DFT results

* WMo2Cr (space group F-43m), -2.25% biaxial strain in the (001) plane, other dimensions held: r2SCAN lowest optical phonon at the zone centre (negative if imaginary) 193.4 cm⁻¹
* trigonal CaAg₂As₂ (space group #164): HSE12 calculated band gap 0.00 eV
* orthorhombic BeZnTe₂ (space group #26): PBEsol+D3(BJ) mean electronic relative permittivity 8.124, long-wavelength refractive index (mean over directions) 2.850
* ScSeCl (space group Pmmn): PET-OMat-S+D3(BJ) (machine-learned potential) highest zone-centre vibration of the computed cell 319.6 cm⁻¹
* TaSiP2 (space group Amm2): HSE06 formation energy -0.37 eV per atom
* cubic Cu₃In (space group #221): r²SCAN+SOC density of states within about 0.2 eV of the Fermi level 0.280 states/eV per atom, mean Fermi velocity 11.57 10⁵ m/s
* hexagonal BaMgCd (space group #187): PET-OMAD-S (machine-learned potential) elastic constant C44 9.98 GPa, Poisson's ratio (Hill average) 0.304, longitudinal speed of sound in a polycrystal 2.640 km/s, transverse speed of sound in a polycrystal 1.401 km/s, elastic Debye temperature 146.3 K
* trigonal Rh₃Zn₂Sb (space group #164): SevenNet-l3i5 (machine-learned potential) volume 15.1 Å³ per atom